Calculated properties

Ge in Si(001) at −4% strain under Bi at Δμ = −0.48 eV; r²SCAN; clearing threshold in Δμ -0.843 eV; average surface stress τ_avg -1.72 N/m; separation from the nearest phase boundary 0.082 eV; energy change upon segregation ΔE_seg -0.101 eV
Sn in Ge(001) at +1% strain under Se at Δμ = −0.35 eV; LDA; clearing threshold in Δμ -0.617 eV; average surface stress τ_avg 1.23 N/m; separation from the nearest phase boundary 0.27 eV; energy change upon segregation ΔE_seg -0.470 eV